The (123) face of ZnAl₂SnN₄ (I4̄) was studied in r²SCAN (remark: may be polar), where its γ_surf equals 2.5 J/m2.

CoBe₄Al (F4̄3m) was studied in r²SCAN, where its mass per unit volume equals 3.87 g/cm^3, its energy above the convex hull of competing phases equals -139 meV atom⁻¹ and its cohesive energy Ec equals 4.25 eV atom⁻¹.

Within r²SCAN, the (114) face of Rh₂Te (I4/mmm) is found to have a work function of 4.7 eV.

Ru₃Rh (R3̄m) was studied in r²SCAN, where its heat of formation equals 0.1 eV atom⁻¹.

Ir2Te5 (P-1) was studied in r2SCAN+rVV10, where its B0 equals 82 GPa.

Within r2SCAN+U, Cu₂ScGaO₄ (P3̄m1) is found to have a heat of formation of -2.1 eV atom⁻¹.

Within r²SCAN, NaLuF₄ (P3̄) (temperature: 300) is found to have a lattice thermal conductivity along the most conductive direction at 300 K (BTE, r2SCAN) of 2.26 W/(m K), a directionally averaged lattice thermal conductivity κl at 300 K for a monoisotopic composition (Peierls–Boltzmann equation, r2SCAN) of 2.17 W/(m K), a four-phonon contribution to the total scattering rate of heat-carrying phonons at 300 K (BTE, r2SCAN) of 8.0 %, a mean free path above which phonons carry half of the heat at 300 K (Boltzmann transport, r²SCAN) of 18.5 nm, an a-axis lattice thermal conductivity at 300 K (r2SCAN, phonon BTE) of 2.13 W/(m K) and a lattice thermal conductivity along the b axis at 300 K (BTE, r2SCAN) of 2.13 W/(m K).

Within r²SCAN, BaCa2Ge3O9 (P-1) is found to have a mass per unit volume of 4.47 g/cm^3, an energy above the convex hull of competing phases of -9 meV atom⁻¹ and a cohesive energy Ec of 5.40 eV atom⁻¹.

Within r2SCAN+rVV10, LiAgSn₂Si₃As₆ (I222) is found to have a volume of 23 Å^3/atom.

The (110) face of InGa₄S₅ (Pnnm) was studied in r2SCAN+rVV10, where its work function equals 4.5 eV.

Within r²SCAN, Ca₃InO₄ (Pm3̄m) is found to have a magnetic moment per atom of 0.0 μ_B/atom.

BaCoN (Pnma) was studied in HSE06, where its theoretical energy gap equals 0.9 eV.

Tl₂Ti₂O₇ (C2/m) was studied in r²SCAN, where its G equals 31 GPa and its E-modulus equals 85 GPa.

Within G0W0 with spin-orbit coupling, Mg2InSbTe2 (Pmn21) is found to have a theoretical energy gap of 1.8 eV.

Within isotropic Eliashberg theory in r2SCAN, Ti₃VN₃ (Cm) (spin-orbit: if heavy) is found to have a r2SCAN superconducting transition temperature from isotropic Eliashberg theory including any spin-orbit correction of 0.6 K.

Within r2SCAN+U, Fe₂TiO₅ (Pbcn) is found to have a mass per unit volume of 4.70 g/cm^3. Experimentally, Fe2TiO5 (pseudobrookite, Cmcm) has a density of 4.39 g/cm³ (calculated from unit cell, X-ray).

Within the Boltzmann equation for a metal (on r2SCAN's electron-phonon coupling, with PBEsol's spin-orbit correction), Hf₂BTe (P6₃/mmc) (spin-orbit: if heavy) is found to have a resistivity due to phonon scattering at 300 K, calculated with the r2SCAN functional and any correction for spin-orbit interaction of 32.21 μΩ·cm, a lowest principal resistivity ρ_min at 300 K (phonon scattering only) of 28.01 μΩ·cm, a resistivity anisotropy ρ_max/ρ_min of 1.64, an electronic mean free path ℓ at T = 300 K from r²SCAN, with any spin–orbit coupling correction included of 5.4 nm, a τ_Drude (300 K, r2SCAN, SOC-corrected where applicable) of 9.3 fs and a r2SCAN resistivity of a square wire of width 8 nm at 300 K, including any spin-orbit correction of 41.8 μΩ·cm.

Within r²SCAN, CsMoBr₄ (P2₁/c) is found to have a mass per unit volume of 4.31 g/cm^3, an energy above the convex hull of competing phases of 40 meV atom⁻¹ and a cohesive energy Ec of 3.17 eV atom⁻¹.

Within r2SCAN+U, FeGaRh₂O₆ (Pc) is found to have a volume of 10 Å^3/atom.

Ca3LaIn4 (R-3m) was studied in r²SCAN, where its heat of formation equals -0.6 eV atom⁻¹.

Within r²SCAN, IrSi (P2₁3) is found to have a magnetic moment per atom of 0.0 μ_B/atom.

K₇CN₂ (C2/m) was studied in PBEsol, where its magnetic moment per atom equals 0.0 μ_B/atom.

CdZnO2 (I-42d) was studied in HSE06, where its theoretical energy gap equals 1.5 eV.

Within r²SCAN, Pt₂HfO₆ (Pnnm) (temperature: 300) is found to have a lattice thermal conductivity along the most conductive direction at 300 K (BTE, r2SCAN) of 48.41 W/(m K), a directionally averaged lattice thermal conductivity κl at 300 K for a monoisotopic composition (Peierls–Boltzmann equation, r2SCAN) of 30.23 W/(m K), a four-phonon contribution to the total scattering rate of heat-carrying phonons at 300 K (BTE, r2SCAN) of 3.2 %, a mean free path above which phonons carry half of the heat at 300 K (Boltzmann transport, r²SCAN) of 108.5 nm, an a-axis lattice thermal conductivity at 300 K (r2SCAN, phonon BTE) of 18.67 W/(m K) and a lattice thermal conductivity along the b axis at 300 K (BTE, r2SCAN) of 22.96 W/(m K).

In₆HfS₈ (Fm3̄m) was studied in r2SCAN+rVV10, where its mass per unit volume equals 5.45 g/cm^3, its energy above the convex hull of competing phases equals 132 meV atom⁻¹, its cohesive energy Ec equals 3.94 eV atom⁻¹ and its D(EF) equals 0.51 per eV per atom.

Within HISS, BeSiP₂ (P4̄m2) is found to have a theoretical HISS band gap of 2.01 eV and a theoretical Eg^dir − Eg (HISS) of 0.06 eV.

Within LDA, CaB₂O₄ (P6₃) is found to have a B0 of 171 GPa.

Ti3SnO8 (Pm) was studied in B3LYP, where its volume equals 12 Å^3/atom.

BaCa₃Sc₂Ta₂O₁₂ (Pn3̄) was studied in r²SCAN, where its magnetic moment per atom equals 0.0 μ_B/atom.

Within r2SCAN+rVV10, BaSbAs (P2₁/m) is found to have a magnetic moment per atom of 0.0 μ_B/atom.

Cs₄KNiO₄ (P2₁/c) was studied in r2SCAN+U, where its theoretical Eg (direct) equals 1.34 eV and its theoretical band gap with SOC equals 1.32 eV.

The (112̄0) face of Cu₃₇In₃Ga₆Si₆ (R3m) was studied in r²SCAN, where its γ_surf equals 1.2 J/m2.